Computed values

DFT (LDA) predicts that trigonal HfTaNbN3 [P3m1] (fixed VTaNbN3 cell) has a calculated electronic band gap of 0.0 eV.
DFT-HSE06 gives tetragonal ScSi2 [I4_1/amd] a calculated electronic band gap of 0.0 eV.
DFT-PBEsol gives B2PSb [P3m1] a calculated electronic band gap of 0.0 eV.
DFT-r2SCAN predicts that Hf3B2N [P-3m1] (+1.2% uniaxial strain along [0001]) has a calculated electronic band gap of 0.0 eV.
LDA (VWN) gives NiCo6Ge [P-6m2] (+1.5% biaxial strain in the (0001) plane) a calculated electronic band gap of 0.0 eV.
DFT-HSE06 gives Cs2Rb2HgSb2 [R-3m] a calculated electronic band gap of 1.3 eV.
DFT-HSE06 predicts that CsCl-type CaHg [Pm-3m] has a calculated electronic band gap of 0.0 eV. Measurements on it find a band gap of 0 eV (B2 (CsCl type), a metal, no gap).
DFT-HSE06 predicts that monoclinic Sr2WTiO6 [C2/m] (uniaxial strain ∥ [100]: -2.4%, transverse dimensions constant) has a calculated electronic band gap of 0.0 eV.
DFT-HSE06 gives monoclinic Pb3BeSSe3 [Cm] a calculated electronic band gap of 1.5 eV.
rev-vdW-DF2 gives orthorhombic Ge4SeTe3 [Pmc2_1] (+3% equibiaxial strain in (001), other strain components zero) a calculated electronic band gap of 0.5 eV.
rev-vdW-DF2 gives TaMoN2 [Pmm2] (Pmm2 order with 33% unlike pairs) a calculated electronic band gap of 0.0 eV.
DFT-PBEsol gives monoclinic YAgAl [C2/m] a calculated electronic band gap of 0.0 eV.